[r2SCAN meta-GGA] orthorhombic Ca3 Ge5 Lu2 [Pnma, orthorhombic], (201) facet: surface energy = 0.95 J/m²
[r2SCAN meta-GGA] hexagonal Ga1 Pt3 Tl2 [P6/mmm, hexagonal]: calculated density = 14.41 g cm⁻³, decomposition energy (negative if stable) = 14 meV per atom, crystal binding energy relative to isolated atoms = 4.37 eV atom⁻¹, total DOS at the Fermi energy = 0.24 per eV per atom
[r2SCAN meta-GGA] cubic Li3 Ni2 Zn8 [I4̄3m, cubic], (310) facet, non-spin-polarized: surface energy = 1.16 J/m²
[r2SCAN meta-GGA] triclinic Cd1 O6 Sn2 Zn1 [P1̄, triclinic]: G = 49 GPa, Young modulus = 132 GPa
[r2SCAN meta-GGA] tetragonal Al16 Cu15 S32 [P4̄, tetragonal], non-spin-polarized: calculated density = 3.42 g cm⁻³, crystal binding energy relative to isolated atoms = 4.31 eV atom⁻¹, total DOS at the Fermi energy = 0.259 per eV per atom
[r2SCAN+rVV10] NdAuS2 [R-3m], (01-12) surface: surface energy = 0.51 J/m²
[r2SCAN meta-GGA] VCr2B4 [Immm]: net magnetization = 0.00 Bohr magnetons per atom
[r2SCAN meta-GGA] rhombohedral Pt2 Sr3 [R3̄, rhombohedral], (112̄0) facet: electron work function = 2.53 eV
[r2SCAN meta-GGA] tetragonal Ho3 Li1 Se4 [I4/mmm, tetragonal]: volume per atom = 22.8 Å³ per atom
[r2SCAN+U] tetragonal Fe2 Mo1 O6 [P4₂/mnm, tetragonal]: compression modulus = 206 GPa
[r2SCAN+U] hexagonal Al1 La3 Mg1 O7 [P6₃, hexagonal]: net magnetization = 0.00 Bohr magnetons per atom
[r2SCAN meta-GGA] trigonal C1 Hf1 S1 Zr1 [P3̄m1, trigonal]: G = 126 GPa, Young modulus = 306 GPa